Computed values

BiHfNbO6 (P42nm) by r2SCAN -> bulk over shear modulus 2.42, longitudinal sound speed 6.06 km/s, transverse sound speed 3.13 km/s, mean sound speed 3.50 km/s, Debye temperature 438 K, minimum lattice thermal conductivity 1.2 W/(m K)
Sc2PdSi3 (Fmmm) by r2SCAN (remark: metallic, and in good metals electrons carry most of the heat) -> bulk over shear modulus 1.86, longitudinal sound speed 6.60 km/s, transverse sound speed 3.70 km/s, mean sound speed 4.11 km/s, Debye temperature 474 K, minimum lattice thermal conductivity 1.2 W/(m K)